DFT results

* reaction PtI3(g) + e⁻ → PtI2⁺(g) + I⁻(g) + e⁻: CCSD(T)//ωB97X-D3(BJ) (remark: not checked against measurements) thermochemical threshold at 0 K 7.55 eV
* conversion of adsorbed Al(CH3)3Cl and adsorbed RuCl(CO)3 into adsorbed Ru(CH3)Cl(CO)3 and adsorbed Al(CH3)2Cl on Al-terminated RuAl(100): rev-vdW-DF2 (remark: this method puts whole depositions too far uphill; an adsorbate has partly split) surface reaction energy ΔE, each adsorbate in its own cell 0.74 eV
* amorphous In-Ga-Zn oxide (In:Ga:Zn = 4:2:3), O atom (bonded to 2 In and 1 Zn at 1.91 to 2.12 Å), defect-free, quenched sample 5: LAK on r2SCAN geometries (remark: such values missed their lab check; a learned potential made the glass) NQCC C_Q for ¹⁷O 4.59 MHz
* N2 on CN-precovered Mo(110) (5.3 CN/nm²), slab cell with a surface area of 1.12 nm²: optB88-vdW//rev-vdW-DF2 (remark: the same calculation in rev-vdW-DF2 missed its lab check on clean surfaces) adsorption energy E_ads (negative = bound) -0.59 eV, change in E_ads with respect to the pristine surface (positive = less strongly bound) 0.91 eV
* isolated system of one neutral neon atom and one neutral lead atom, lowest electronic state found, unrestricted calculation: scalar-relativistic r2SCAN number of excess majority-spin electrons at a distance of 2 Å 2, number of excess majority-spin electrons at a distance of 2.2 Å 2, number of excess majority-spin electrons at a distance of 2.4 Å 2, number of excess majority-spin electrons at a distance of 2.6 Å 2, number of excess majority-spin electrons at a distance of 2.8 Å 2
* P21/c ZrO2 with 6.25% of the cations replaced by Er, charge-balanced by O vacancies at 1.56% site concentration, epitaxially strained to the (001) plane of the polar phase at -2% biaxial strain, in its own lowest-energy orientation, single Zr30Er2O63 SQS: DFT-LDA (remark: not checked against measurements) shortest cell edge in the pseudocubic setting 4.930 Å, intermediate axis length of the pseudocubic unit cell 5.115 Å, longest pseudocubic axis 5.351 Å
* a-Ga2O3, O vacancy holding two H (charge +1; as one H on metal and a hydroxyl; the missing O was bonded to 3 Ga; nearest metals Ga at 2.0 Å, Ga at 2.2 Å, Ga at 2.6 Å, Ga at 2.7 Å and Ga at 2.9 Å): hybrid DFT (HSE06) (remark: not checked against measurements; a learned potential made the glass) energy of charge state q minus the mean energy of states q−1 and q+1 (q is never stable when positive) 0.81 eV
* C-substituted InP (F-43m, In-site dopant fraction 6.25%, dopant concentration 1.2×10²¹ cm⁻³), periodic array of neutral dopants, at the undoped r2SCAN+rVV10 lattice, site symmetry 3m, no spin-orbit coupling: TASK on r2SCAN geometries (remark: not checked against measurements; another form is close in energy, and other methods may prefer it; the valence band edge is ill-defined) calculated mean height above the valence band edge of the majority-spin impurity band in the forbidden gap 0.49 eV, calculated lower edge of the spin-up (majority) impurity band in the bandgap relative to EV 0.32 eV, calculated height of the majority-spin in-gap dopant band top above the VB edge 0.60 eV, electron occupancy of the in-gap impurity band in the majority-spin channel 100 %, projection of the spin-up (majority) in-gap impurity band onto the C atom 27 %, percentage of the dopant-induced majority-spin band in the gap residing on the atoms next to carbon 25 %
* monoclinic ZrO2 (#14), Mg-for-Zr substitution next to a C-for-O substitution, charge +2, at a 3-fold site of O, C1 symmetry, local vibrational mode: the highest of 3, mainly a stretch of O-C: RPBE at r2SCAN's lattice (remark: its lab check passed, but had no case like this) harmonic wavenumber ν̃ 1263 cm^-1
* amorphous Si3N4 with 4.3 NH2 and 4.3 NH per nm², reaction N-H* + TaCl5 → N-TaCl4* + HCl, 1.16 nm² cell, gas at 10 Pa: transition-state theory on r2SCAN+rVV10 (remark: this method missed its lab check on sticking probabilities; its edge-sharing tetrahedra may be unusually reactive; one patch of a glass that a learned potential made; the slab has a lower form) log10 of the reactive uptake coefficient at 250 °C 0.0
* H_i defect in amorphous In-Zn oxide, cation ratio In:Zn = 1:2, model 4 (156 atoms/cell), Fermi level at EC, reservoir ½H2: HSE06 (relaxed in HSE06) (remark: a learned potential made the glass; not checked against measurements; includes a lasting rearrangement of the glass) formation energy of a hydroxyl with two nearby trapped electrons at the most stable site in charge state -1 0.31 eV
* an adatom of C on free-standing monolayer 1T-PtSe2: rev-vdW-DF2 (remark: depends on the cell's size; the same atoms are lower as another defect; not checked against measurements) binding energy of the free neutral atom to the sheet (positive if bound) 3.78 eV
* Bi adatom on free-standing h-BN monolayer containing a four-atom nanopore (one N and its three nearest neighbours) with O in place of its 6 rim atoms: rev-vdW-DF2 on r2SCAN+rVV10 geometries (remark: not checked against measurements; assumes that the spin changes freely) trans-sheet penetration energy barrier measured from the as-landed position 2.03 eV
* LaMg4Cu (#189), at the r2SCAN equilibrium geometry: DFT (r2SCAN) mean Fermi velocity vF 4.19 ×10⁵ m/s
* diamond-cubic Ge (#227), H in an interstitial position, charge state +1, free-carrier scattering neglected, defect concentration 1 × 10²⁰ cm⁻³: HSE06 (partly with r2SCAN force constants) + T-matrix and Boltzmann transport (remark: the same calculation in r2SCAN missed its lab check on dopants that give free carriers; rough, as an atom is too loosely held to be harmonic) κ_lat(200 K) 86.2 W/(m·K), κ_lat(400 K) 42.6 W/(m·K), κ_lat(600 K) 28.1 W/(m·K)
* bare Ru(0001) slab, reaction [I]* + Hf(NMe2)4 → NMe2* + [I]Hf(NMe2)3 (Hf(NMe2)4 = tetrakis(dimethylamido)hafnium) at a full inhibitor layer of iodoethane (bound by EtI → C2H4* + I* + ½ H2; 2.5 per nm²), in-plane cell area 1.57 nm²: optB88-vdW//r2SCAN+rVV10 (remark: not checked against measurements) reaction energy with the products still adsorbed, referenced to the separated reactants 0.17 eV, overall reaction energy, separated reactants to separated products 1.36 eV
* Cu(111) (clean), band of the in-plane vibration of H bonded to three Cu (the higher in wavenumber of 2 such; one mode per cell) at the reacting site after the step aniline → NHPh* + H* (aniline dissociates at a bond to H), 0.9 nm² per periodic cell: rev-vdW-DF2 (remark: such values missed their lab check in r2SCAN+rVV10; the product may have lower forms) band position (harmonic approximation) 820 cm^-1
* amorphous HfO2 surface bearing 6.7 OH groups per nm², reaction Hf(NMe2)4 → HfC8H24N4(H)* (in which the surface's O-H bond parts, with what it took from the surface in brackets; Hf(NMe2)4 = tetrakis(dimethylamido)hafnium) at a full inhibitor layer of 2,2,6,6-tetramethyl-3,5-heptanedione (enol) (bound by Hthd + OH* → C11H19O2* + H2O; 1.7 per nm²), 10 Pa gas pressure, 1.19 nm² cell: transition-state theory on rev-vdW-DF2//r2SCAN+rVV10 (remark: not checked against measurements; one patch of a glass that a learned potential made; the product can fall back, so it assumes a further step that takes 1 s; with estimated vibrations) lg(r_net / s⁻¹) per site, competing pathways excluded, T = 150 °C -20.1, lg(r_net / s⁻¹) per site, competing pathways excluded, T = 250 °C -19.1, lg(r_net / s⁻¹) per site, competing pathways excluded, T = 350 °C -19.4
* amorphous TiO2 surface bearing 4.1 OH groups per nm², reaction [C6H6N]* + MoCl5 → Cl* + [C6H6N]MoCl4 at a full inhibitor layer of aniline (bound by aniline + OH* → C6H6N* + H2O; 2.7 per nm²), less one molecule per cell,, 10 Pa gas pressure, 1.46 nm² cell: transition-state theory on r2SCAN+rVV10 (remark: not checked against measurements; from a constrained structure, not a true saddle; in the adsorbed product the ligand only bridges to the surface; one patch of a glass that a learned potential made; the products lie above the transition state; with estimated vibrations) log10 of the reverse rate constant in s⁻¹ at 400 °C 12.1
* ordered Hf0.5Zr0.5O2 (#7), H in an interstitial position next to a Si-for-Hf substitution, polar orthorhombic phase, Hf and Zr in alternate (001) planes, charge +1, C1 symmetry, local vibrational mode: the 2nd highest of 2, a bend or wag of H across its bond to O: DFT (r2SCAN) (remark: the structure may be metastable in r2SCAN) proportion of the vibrational mode's kinetic energy localised on the hydrogen of the defect 0.92, fraction of the mode's kinetic energy on one O atom 0.98 Å from the defect H atom 0.05
* individual W ad-atom on W(110) whose topmost layer has one in four atoms replaced by Ni: r2SCAN+rVV10 (remark: the added element's arrangement is assumed) closest Ni separation at the energetically most favourable adsorption site 2.32 Å, height above the topmost atom of the clean surface at the most stable adsorption site 1.53 Å, net atomic charge from Bader analysis at the most stable site -0.08 e, absolute value of the Hirshfeld-projected spin moment on the adatom, most stable site 0.00 Bohr magnetons
* 3C-GaP, Ga vacancy, charge 0, spin 3/2, about Td symmetry, nucleus: Ga with 4 P at 2.36 to 2.37 Å, 5.98 Å from the atom with the most spin, mean of 12 alike: hybrid DFT (HSE06) (remark: the isotropic part lacks core polarization) smallest-magnitude principal value of the ⁶⁹Ga hyperfine tensor 1.18 MHz, intermediate-magnitude principal value of the ⁶⁹Ga hyperfine tensor 1.23 MHz, ⁶⁹Ga A-tensor eigenvalue of largest magnitude 3.27 MHz
* Hf(NH3)F4 adsorbate on the Hf/N-terminated HfN(100) facet: r2SCAN+rVV10//rev-vdW-DF2 (remark: the same calculation in rev-vdW-DF2 missed its lab check; the program warned about an electronic state) ΔEf [Hf(s), HF(g), NH3(g), H2(g) reference] -11.84 eV
* HfSiO4 (amorphous), reaction Hf-O + H2O → Hf-OH + H-O of one molecule with one Hf-O bond, at one 1.98 Å bond picked as typical, with the attacked Hf bonded to 6 O, and the leaving O to 1 Si and 1 Hf at an angle of 134° to the bond, at the transition state: r2SCAN+rVV10 (remark: a learned potential made the glass; other bonds change too; the attacked bond doesn't fully break) Bader charge on the attacked Hf atom 2.72 e, Bader charge on the leaving O atom -1.43 e, q_Bader(O of the molecule) -1.30 e, Bader charge of the transferred hydrogen 0.64 e
* Sc-doped layered hexagonal AlN (25% of cation sites, layers held flat), no applied stress, one SQS realization with cell contents Al36Sc12N48: HSE06 on r2SCAN+rVV10 geometries (remark: not checked against measurements) valence band offset relative to the wurtzite phase (anion-aligned) 1.33 eV, CBM offset from the wurtzite phase with alignment at the anions -0.40 eV
* the gas-phase ion-pair formation e⁻ + AuMe(CNMe) → Au(CNMe)⁺ + CH3⁻ + e⁻, CNMe: methyl isocyanide: B2GP-PLYP-D3(BJ)//ωB97X-D3(BJ) (remark: not checked against measurements) thermochemical threshold at 0 K 9.86 eV
* 4H-SiC (#186), C vacancy next to a N-for-C substitution, most favourable atomic arrangement for each defect charge: hybrid DFT (HSE06) (remark: a charge isn't stable at this strain; not checked against measurements) E_form(ε_biax = +2%) − E_form(ε_biax = 0), (001) plane, q = 0 509 meV
* CoAl (Pm-3m), F trapped at a vacancy of Co, F next to 1 Co and 4 Al, including the vacancy's formation, F taken from HF with release of H2, removed Co referred to the pure element: r2SCAN+rVV10 on rescaled r2SCAN geometries (remark: not checked against measurements; run without spin, though r2SCAN would give the crystal moments) E_sol (no ZPE) 2.42 eV, ΔE_sol (with r2SCAN ZPE correction) 2.34 eV
* S-phase Al2CuMg, (001) single crystal, in-plane transport perpendicular to [100], fully diffuse surface scattering (p = 0): r2SCAN + a Boltzmann size-effect model (remark: not checked against measurements; its bulk resistivity comes from a calculation that missed its lab check) resistivity of a 5 nm wide square wire at 295 K 35.5 uOhm cm, resistivity of a 10 nm wide square wire at 295 K 22.8 uOhm cm, resistivity of a 20 nm wide square wire at 295 K 15.8 uOhm cm
* surface reaction MoOCl4* + Si* → MoOCl3* + SiCl* on the Si-terminated Mo5Si3(110) surface: harmonic transition-state theory on optB88-vdW//rev-vdW-DF2 (remark: the same calculation in rev-vdW-DF2 missed its lab check on barriers; a bond is so stretched that an adsorbate may be little more than its pieces) log10 kb (s⁻¹ per site, unit coverages) at 300 °C -4.9
* gas-phase dissociative ionization e⁻ + MoEtCl → MoCl⁺ + C2H5 + 2 e⁻: ωB97M-V//ωB97X-D3(BJ) (remark: not checked against measurements) thermochemical threshold at 0 K 10.46 eV
* the gas-phase reaction MoCl5 + H2O → MoCl4(OH) + HCl: PBE0-D3(BJ) magnitude of the imaginary frequency at the transition state 570 cm^-1, transition-state O-H bond length (bond being broken) 1.388 Å, transition-state Mo-Cl bond length (bond being broken) 2.745 Å, internuclear distance of the partially formed Cl-H bond in the activated complex 1.419 Å, internuclear distance of the partially formed Mo-O bond in the activated complex 1.994 Å